formula  case  method  remark  result
WSe2, 6 layers, stacked AbA BcB CaC BcB CaC AbA  sites lettered from the bottom, anions in capitals  rev-vdW-DF2  not checked against measurements; sensitive to the choice of valence shells  distance between neighboring atomic planes at the interface of layers 1 and 2 from the bottom 3.182 angstrom; distance between neighboring atomic planes at the interface of layers 2 and 3 from the bottom 3.182 angstrom; distance between neighboring atomic planes at the interface of layers 3 and 4 from the bottom 3.184 angstrom; distance between neighboring atomic planes at the interface of layers 4 and 5 from the bottom 3.183 angstrom; distance between neighboring atomic planes at the interface of layers 5 and 6 from the bottom 3.182 angstrom
4-layer stack of GaSe in AbbA CaaC AccA CbbC stacking  sites lettered from the bottom, anions in capitals  optB86b-vdW  not checked against measurements; sensitive to the choice of valence shells  distance between neighboring atomic planes at the interface of layers 1 and 2 from the bottom 3.208 angstrom; distance between neighboring atomic planes at the interface of layers 2 and 3 from the bottom 3.243 angstrom; distance between neighboring atomic planes at the interface of layers 3 and 4 from the bottom 3.208 angstrom
AbA-BcB-AbA-BcB-CaC-BcB-stacked 6L WS2  sites lettered from the bottom, anions in capitals  LDA  not checked against measurements  distance between neighboring atomic planes at the interface of layers 1 and 2 from the bottom 2.934 angstrom; distance between neighboring atomic planes at the interface of layers 2 and 3 from the bottom 2.942 angstrom; distance between neighboring atomic planes at the interface of layers 3 and 4 from the bottom 2.944 angstrom; distance between neighboring atomic planes at the interface of layers 4 and 5 from the bottom 2.941 angstrom; distance between neighboring atomic planes at the interface of layers 5 and 6 from the bottom 2.934 angstrom
a 5-layer stack of H-MoTe2 in AbA BcB AbA CaC AbA stacking  sites lettered from the bottom, anions in capitals  optB86b-vdW  not checked against measurements; sensitive to the choice of valence shells  distance between neighboring atomic planes at the interface of layers 1 and 2 from the bottom 3.447 angstrom; distance between neighboring atomic planes at the interface of layers 2 and 3 from the bottom 3.449 angstrom; distance between neighboring atomic planes at the interface of layers 3 and 4 from the bottom 3.450 angstrom; distance between neighboring atomic planes at the interface of layers 4 and 5 from the bottom 3.449 angstrom